Computed values

## adsorbate-free Si(001)-(2x1), band of the symmetric Si-H stretch of SiH2 bonded to two Ge (one mode per cell) at the reacting site after the step SiH2(g) → SiH2* (at the two atoms of one dimer (bare Ge and bare Ge)), 2.4 nm² cell
DFT (PBEsol) results
remark: the product may have lower forms
mean length of the stretching bonds: 1.498 Å

## α-cristobalite SiO2(101) with 4.9 single silanols per nm², band of the O-H stretch of hydrogen-bonded OH bonded to Hf and Si (one mode per cell) at the reacting site before the step O-HfCl3* + H2O → O-HfCl2(OH)* + HCl (earlier: HfCl4 binds at O-H and loses Cl as HCl), 1.6 nm² cell
DFT (PBEsol) results
mean length of the stretching bonds: 0.998 Å